Computed values

DFT (PBEsol) predicts that O6PbSrTi2 (space group P4/mmm) has a volume per atom of 11.9 Å^3/atom.
PBE+D3 predicts that AgCl2Li (space group R-3m) has a volume per atom of 19.2 Å^3/atom.
r2SCAN meta-GGA predicts that Ba2SnTiO6 (space group P4mm) has a volume per atom of 13.7 Å^3/atom.
DFT (PBEsol) gives WS3 (space group P4/ncc) a volume per atom of 24.0 Å^3/atom.